| crystal | symmetry | method | result |
|---|---|---|---|
| MgMoO4 | I41/amd | r²SCAN | electron mass (in the ab plane) 2.0 m_e; electron mass (along c) 1.4 m_e |
| K3Sm2AcTe6 | C2/m | r2SCAN+rVV10 | electron mass (along b) 0.43 m_e; electron mass (at 6° from a) 0.46 m_e; electron mass (at 6° from the normal to the ab plane) 0.70 m_e |
| orthorhombic RhScZnO$_{4}$ | Imma, orthorhombic | r²SCAN | electron mass (along b) 0.53 m_e; electron mass (along c) 0.65 m_e; electron mass (along a) 0.70 m_e |
| triclinic neodymium borate | - | r²SCAN | electron mass (at 17° from [10−1]) 2.1 m_e; electron mass (at 16° from [101]) 2.8 m_e; electron mass (at 15° from the normal to the ac plane) 3.8 m_e |
| monoclinic CuSe$_{2}$Cl | P2$_{1}$/c, monoclinic | r2SCAN+rVV10 | electron mass (along b) 0.65 m_e; electron mass (at 7° from [101]) 0.89 m_e; electron mass (at 17° from [10−1]) 1.9 m_e |
| Fr2SbCl5 | I4mm | r2SCAN+rVV10 | electron mass (in the ab plane) 1.2 m_e; electron mass (along c) 1.4 m_e |
| K2TiOS2 | C2/c | r²SCAN | electron mass (along c) 0.58 m_e |
| rhombohedral MnCaO$_{2}$ | R-3m, rhombohedral | r2SCAN+U | electron mass (in the ab plane) 0.38 m_e; electron mass (along c) 0.40 m_e |